ScMgZn2 (space group Cmcm, #63) by r2SCAN => spectral reflectance R(λ) at 450 nm 50 %, spectral reflectance R(λ) at 550 nm 50 %, spectral reflectance R(λ) at 633 nm 57 %, spectral reflectance R(λ) at 650 nm 58 %
BaAu6In4 (space group P-6, #174) by r2SCAN => spectral reflectance R(λ) at 450 nm 62 %, spectral reflectance R(λ) at 550 nm 65 %, spectral reflectance R(λ) at 633 nm 72 %, spectral reflectance R(λ) at 650 nm 73 %